Si₃C₅ [P-43m, cubic]
functional: DFT-PBE
remark: doubtful
energy of mixing from C and Si in the Fd-3m structure: 173.1 meV/atom

SiC₃ [P-4m2, tetragonal]
functional: PET-OMat-S (machine-learned potential)
remark: doubtful: the cell and its end members may not have kept one structure
energy of mixing from C and Si in the Fd-3m structure: 419.3 meV/atom

zinc-blende silicon carbide
functional: revPBE
energy of mixing from C and Si in the Fd-3m structure: -238.0 meV/atom